DFT results

| Compound | Symmetry | Functional | Result | measured |
|---|---|---|---|---|
| copper indium sulfide (CuInS2) | #33 | HSE06 hybrid DFT | calculated bandgap 1.22 eV | CuInS2 (chalcopyrite, I-42d): band gap = 1.5 eV (298 K) |
| yttrium molybdenum carbide (Y3MoC3) | #63 | r2SCAN meta-GGA | net magnetization 0.07 μB per atom | - |
| strontium lanthanum scandium selenide (Sr3La3ScSe8) | #166 | HSE06 hybrid DFT | calculated bandgap 0.00 eV | - |
| Ca2MgAg4Ga3 intermetallic | #115 | r2SCAN meta-GGA | optical absorption per unit volume of a small spherical particle in water between 400 and 700 nm 32 μm²/μm³; optical absorption per unit volume of a small spherical particle in water between 700 and 1350 nm 3.2 μm²/μm³ | - |